Cd6SSe5 (Cm) was studied in Stillinger-Weber (force field), where its V/N equals 27.2 Å³ per atom. Within MACE-MPA-0 (machine-learned potential), Co9 Nb1 Ta1 Ti1 (P4mm) is found to have a G_Hill of 102.5 GPa, a VRH-averaged elastic modulus E of 265.6 GPa, a c11 of 307.9 GPa, a c12 of 172.0 GPa, a c13 of 174.6 GPa and a c33 of 289.2 GPa. Mg1 O2 Zn1 (C2/m) ((001) biaxial strain, ε = +1.5%) was studied in rigid-ion Morse (force field), where its V/N equals 9.5 Å³ per atom. quartz (SiO₂) (P3₂21) was studied in HSEsol, where its calculated VBM–CBM gap equals 7.59 eV. In experiments on it, the band gap is 9.0 eV (quartz, approximate). Cd3 O5 Si1 (P4/nmm) ((001) biaxial strain, ε = +1%) was studied in DFT (PBEsol), where its relative change in the (001) interplanar spacing equals -1.281 %. Within HSE06@PBE, As1 Na6 P1 Se8 (P-4) ((001) biaxial strain, ε = -1.5%) is found to have a calculated VBM–CBM gap of 1.46 eV. Within DFT (PBEsol), eta-Zr₄Ru₂N is found to have a calculated VBM–CBM gap of 0.00 eV. Within DFT (PBEsol), Ca1 O6 Sn2 Sr1 (Amm2) is found to have a calculated minimum direct band gap of 2.266 eV. MoO3-II (P21/m) (-0.8% uniaxial strain along [010]) was studied in rVV10 (remark: without LO-TO splitting), where its highest-frequency Γ mode without LO–TO splitting equals 995 1/cm. In experiments on unstrained MoO3 (Pnma), the highest zone-centre phonon is 996 cm⁻¹ (298 K, b_u Mo-O stretch, infrared). Within DFT (PBEsol), Al1 In1 O3 (R32) is found to have an electron band mass of 0.26 m₀. Bi2 O8 W1 Zr1 (C2) was studied in MACE-MPA-0 (machine-learned potential) (remark: without LO-TO splitting), where its highest-frequency Γ mode without LO–TO splitting equals 769 1/cm. Co1 Ni1 Ru1 Si6 (P3m1) was studied in r2SCAN meta-GGA (remark: doubtful: it includes the strain energy of another functional's geometry), where its formation energy from the elements equals -0.35 eV atom⁻¹. Cl4 Cs1 La1 (R-3m) (under 4.5 GPa pressure) was studied in DFT (PBEsol) (remark: without LO-TO splitting), where its highest-frequency Γ mode without LO–TO splitting equals 271 1/cm. Fe2 Ni1 Pd1 Pt2 (Cm) (under uniaxial strain of +1.2% in the [100] direction) was studied in DFT-LDA, where its V/N equals 12.9 Å³ per atom. Bi1 Hg2 (P6/mmm) was studied in PET-OMAD-S (machine-learned potential) (remark: doubtful: it relaxed to a cell whose proportions differ from the given one's by over 8%), where its lowest Γ-point phonon frequency excluding acoustic modes (imaginary reported as negative) equals -31.72 1/cm. Within DFT (PBEsol), Ce1 Co1 Fe1 Ge2 (I-4m2) ((001) biaxial strain, ε = -1%) (remark: doubtful) is found to have a density of states N(E) averaged over approximately EF ± 0.2 eV of 1.137 states/eV per atom. Within PBE+D3(BJ), Mo1 S8 V1 W2 (P3m1) (under 1.5 GPa pressure) is found to have a V/N of 16.7 Å³ per atom. Within r2SCAN meta-GGA, O4 Ru1 Ta1 (Cmmm) is found to have a total magnetic moment per atom of 0.16 μ_B/atom. A-type Y₂O₃ was studied in GW (G0W0 from PBE), where its calculated VBM–CBM gap equals 5.73 eV. Measurements on Y2O3 (Ia-3) find a band gap of 5.6 eV (approximate value). Mg1 O3 Zr1 (P4mm) was studied in GW (G0W0 from LDA), where its calculated VBM–CBM gap equals 3.97 eV. Within DFT (PBEsol), Al2 Ni1 (I4/mmm) ((001) biaxial strain, ε = -0.5%) is found to have a V/N of 13.1 Å³ per atom. Within DFT (PBE), C2 Si1 Zr1 (P3m1) (ordering with P3m1 symmetry, 38% of pairs unlike) (remark: doubtful: the gap is so narrow that the bands may be inverted) is found to have an electron band mass of 0.80 m₀. Cu2 Te1 (Fm-3m) was studied in SevenNet-l3i5 (machine-learned potential), where its V/N equals 19.3 Å³ per atom. Within SCAN, Ge1 Hf3 O8 (Cmmm) (remark: doubtful) is found to have an electron band mass of 0.51 m₀.